DFT results

According to PBEsol ΔSCF on r2SCAN+rVV10 geometries, a surface Ni atom (bonded to H and 5 Si, and to Si of the adsorbate; 0.2 Å above the adsorbate-free surface's top heavy atom) beside intact adsorbed SiH2(NEt2)2 on bare (010) surface of NiSi (space group Pnma, b < a and b < c) (coverage 0.44 per nm²) (remark: its lab check passed, but had no case like this; the thin slab distorts; the surface is metastable, as it has a lower form) has a Ni 2p3/2 chemical shift referenced to the substrate's own Ni 2p3/2 line of -0.47 eV.